DFT results

With r²SCAN, we obtain for Al4CuPt3Ca2 [P-4m2, no. 115] an unscreened plasma energy of the conduction electrons of 4.80 eV, a minimum unscreened plasma energy over polarizations of 3.58 eV, an energy of the lowest plasmon mode of 13.98 eV, a Q_LSP (−ε′/ε″) at 633 nm of 1.2, a solar absorptance at zero transmittance of 27 % and a visible transmittance T_vis at a film thickness of 10 nm of 34 %.